DFT results

adsorbed Ni(CO)₄ on Ni(111); r²SCAN+rVV10//rev-vdW-DF2 (remark: the same calculation in rev-vdW-DF2 missed its lab check; some starts fell apart, so it may be short-lived); chemisorption or physisorption energy (negative if bound) -3.07 eV; ΔEf [Ni(s), CH₄(g), H₂O(g), H₂(g) reference] 6.25 eV
C₂H₄ adsorbate on a bare m-HfO₂(-111) slab, coverage 0.76 per nm², intact; RPBE-D3//r²SCAN+rVV10; E_slab+ads − E_slab − E_ads,free -0.53 eV
CHF₃ on a (2×1)-O overlayer at threefold hollows on W(110), θ_O = 1/2 ML, coverage 0.88 per nm², intact; rev-vdW-DF2 (remark: not checked against measurements); E_slab+ads − E_slab − E_ads,free -0.24 eV
GaMe3 adsorbed on bare amorphous InGaZnO4, coverage 0.86 per nm², intact; RPBE-D3//r²SCAN+rVV10 (remark: not checked against measurements; one small patch, and a learned potential made the glass; at best metastable, as a reacted form is lower in r2SCAN+rVV10); E_slab+ads − E_slab − E_ads,free -1.21 eV
SiH3(NMe2) adsorbed on bare anatase TiO2(101), coverage 0.86 per nm², intact; r²SCAN+rVV10 (remark: not checked against measurements); E_slab+ads − E_slab − E_ads,free -1.17 eV
MeOH adsorbed on α-cristobalite SiO2(101) with 4.9 single silanols per nm², coverage 0.61 per nm², intact; RPA@PBEsol//r²SCAN+rVV10 (remark: the same calculation in CCSD(T)-corrected RPA+rSE missed its lab check); E_slab+ads − E_slab − E_ads,free -0.70 eV
Al(dmap)I2 adsorbed on Al/Ni-terminated NiAl(110), dmap: 1-dimethylamino-2-propoxide; r²SCAN+rVV10//rev-vdW-DF2 (remark: the same calculation in rev-vdW-DF2 missed its lab check; a bond is so stretched that an adsorbate may be little more than its pieces; some starts fell apart, so it may be short-lived); chemisorption or physisorption energy (negative if bound) -1.97 eV; formation energy (against Al(s), CH4(g), H2O(g), NH3(g), HI(g) and H2(g)) -0.86 eV
AlMe2(OiPr) adsorbed on fluorinated monoclinic ZrO2(-111), with 18.0 F per nm², coverage 0.75 per nm², intact; RPBE-D3//r²SCAN+rVV10 (remark: not checked against measurements; counts from the monomer, though the vapour can be largely dimers; the surface is metastable, as it has a lower form; a bond of the surface opens); E_slab+ads − E_slab − E_ads,free -1.59 eV
CO adsorbed on the Rh(211) surface precovered with 7.5 × 10^14 O atoms/cm², 1.07 nm² cell; rev-vdW-DF2 (remark: this method missed its lab check on clean surfaces); chemisorption or physisorption energy (negative if bound) -1.68 eV; adsorption energy relative to that on the clean surface (positive = destabilized) 0.50 eV
NH2 adsorbed on bare Si(100), with buckled dimers (p(2×2)), coverage 0.85 per nm², intact; r²SCAN+rVV10 (remark: this method missed its lab check); E_slab+ads − E_slab − E_ads,free -3.73 eV
HfCl₄-adsorbed hydroxylated bixbyite Y₂O₃ (111) surface, 3.1 bridging OH groups/nm², coverage 0.52 per nm², intact; RPA@PBEsol//r²SCAN+rVV10 (remark: not checked against measurements; at best metastable, as a reacted form is lower in r2SCAN+rVV10; a bond of the surface opens); E_slab+ads − E_slab − E_ads,free -3.37 eV
Hf(OtBu)4 adsorbed on 4H-SiC(0001), with one OH on each top Si atom, coverage 0.56 per nm², intact; rev-vdW-DF2//r²SCAN+rVV10 (remark: not checked against measurements; an idealized termination); E_slab+ads − E_slab − E_ads,free -0.73 eV